Calculated properties

Rb₃B₂C₆ (space group R3̄m, No. 166) by r2SCAN+rVV10 -> net magnetization 0.0 μ_B/atom
ordered In₀.₅Al₁.₅O₃ (space group Pna2₁, No. 33) by r2SCAN -> E_form -2.9 eV atom⁻¹
RaPdP (space group P213) by PBEsol -> volume 24 Å3/atom
Hg₃In₂Ga₄S₁₂ (space group I4̄, No. 82) by r2SCAN+rVV10 -> net magnetization 0.0 μ_B/atom
TcAuAl₂ (space group P4/mmm, No. 123) by r2SCAN -> density 9.97 g/cm³, energy above the convex hull of competing phases -28 meV per atom, electronic DOS g(E_F) 0.21 per eV per atom
CsPt₂Sn (space group R3̄m, No. 166) by PBE -> density 8.54 g/cm³, energy above the convex hull of competing phases -5 meV per atom, energy of cohesion 4.07 eV atom⁻¹, electronic DOS g(E_F) 0.34 per eV per atom
SrLaIr (space group F4̄3m, No. 216) by PBE -> volume 31 Å3/atom
(202̄1) HfAs surface (space group P6̄m2, No. 187) by r2SCAN+rVV10 -> specific surface energy 1.6 J/m2